rev-vdW-DF2 gives a free-standing 2D crystal of Fe2SeTe [P4mm, tetragonal] (2 layers) a magnetic moment of 0.89 μB per atom.

PW91 gives a neutral H interstitial in Si [Cmcm] (under +1% of biaxial strain in the (11-20) plane, 32-atom cell, from the pure elements) (remark: doubtful: it includes the strain energy of another functional's geometry) a formation energy of 1.49 eV.

revPBE gives HfNi4As2 [P42/mnm] a calculated band gap of 0.00 eV.

DFT-PBEsol predicts that NbWC [P3m1, trigonal] (remark: without LO-TO splitting) has a highest zone-center phonon of 669 cm⁻¹.